Calculated properties

[r2SCAN+rVV10] LaMg₂AsS₅ (#4): calculated lowest direct bandgap = 2.31 eV